compound & space group & method & result \\
\hline
LiPaCSe & R-3m, No. 166 & HSE06 hybrid DFT & calculated electronic band gap 1.06 eV \\
Y4GeSiS2 & I-4m2, No. 119 & r2SCAN meta-GGA & ratio of absorption cross-section to particle volume for a small sphere suspended in water at wavelengths of 400 to 700 nm 16 μm²/μm³; ratio of absorption cross-section to particle volume for a small sphere suspended in water at wavelengths of 700 to 1350 nm 7.0 μm²/μm³ \\
Rb2LaF6 & P-62m & r2SCAN meta-GGA & minimum La–F interatomic distance 2.42 angstrom; minimum Rb–F interatomic distance 2.77 angstrom \\
Y3ScZn & Cmcm & r2SCAN meta-GGA & largest sphere-integrated spin magnetic moment 0.29 μB \\
Fe3Ir & I4/mmm, No. 139 & r2SCAN + SOC & magnetic anisotropy energy density 15.5 MJ/m³; E_MAE 1.7 meV per magnetic atom; anisotropy field 18 T; magnetic hardness parameter κ 2.06; upper bound on (BH)_max 913 kJ/m³; total spin magnetisation (μ₀M_spin) 2.14 T \\
Cu2AlSe2S & Cc & r2SCAN meta-GGA & average volume per atom 20.1 A^3/atom \\
Cr2BrCl3 & Pm, No. 6 & r2SCAN+U+rVV10 & minimum Cr–Cl interatomic distance 2.40 angstrom; minimum Cr–Br interatomic distance 2.52 angstrom \\
La3CeNd2N6 & C2/m, No. 12 & r2SCAN meta-GGA & average net Bader charge per La atom 1.74 e; average net Bader charge per Ce atom 1.93 e; average net Bader charge per Nd atom 1.81 e; average net Bader charge per N atom -1.80 e \\
Ca2Pt3AgSi4 & P-4m2, No. 115 & r2SCAN meta-GGA & hyperbolic spectral bandwidth Δ(ħω) 0.00 eV; average imaginary part of the interband relative permittivity (800–2500 nm) 40 \\
TiFe4Ga3 & Pmmm, No. 47 & r2SCAN meta-GGA & elastic stiffness constant C11 170 GPa; elastic stiffness constant C12 95.1 GPa; elastic stiffness constant C13 96.7 GPa; elastic stiffness constant C22 169 GPa; elastic stiffness constant C23 136 GPa; elastic stiffness constant C33 166 GPa \\
HfNb3Co8 & R3m, No. 160 & r2SCAN meta-GGA & d ln M/d ln V 1.31; bulk modulus B 202 GPa \\
C5H4CoNO3P & P21/c, No. 14 & r2SCAN+rVV10 & band-gap shift per unit pressure -29.3 meV/GPa; calculated volume deformation potential of the band gap aV 0.69 eV; calculated slope of the minimum direct gap vs. ln(V/V0) 0.11 eV; d ln M/d ln V 0.05; bulk modulus B 23.5 GPa \\
KVMoF6 & P312, No. 149 & r2SCAN+U & average net Bader charge per K atom 0.92 e; average net Bader charge per V atom 1.62 e; average net Bader charge per Mo atom 2.15 e; average net Bader charge per F atom -0.78 e \\
YAg2In & P63/mmc & r2SCAN meta-GGA & imaginary part of the dielectric constant due to interband transitions at 3 eV 13; imaginary part of the dielectric constant due to interband transitions at 5 eV 7.0 \\
SmCuP2 & I4/mmm, No. 139 & r2SCAN meta-GGA & D(EF) 0.19 per eV per atom \\
LaAg6In6 & Immm, No. 71 & r2SCAN meta-GGA & average volume per atom 21.3 A^3/atom \\